DFT results

crystal; system; theory; remark; most stable defect charge state with the Fermi energy at the top of the silicon valence band [e]; q(E_F = E_C), Si [e]
Si vacancy defect near the (001) Si/HfO2 interface; 4.6 Å into the Si from interface 2, the lower (001) face of Si against HfO2, at a site bonded to 4 Si; HSE06 hybrid DFT; "one site in one model; shallow levels aren't counted; a nearby site is lower; a lower state of another sort isn't counted; the defect moves or rebonds away from this site"; 0.00; -2
interstitial H near the interface of SiO2 on Si(111); 5.2 Å into the amorphous SiO2 from interface 1, bonded to 1 H at charge +1, bonded to 1 H at charge -1; HISS; "one site in one model; shallow levels aren't counted; its rebonding leaves an atom further out short of a bond; the defect moves or rebonds away from this site"; 1; -1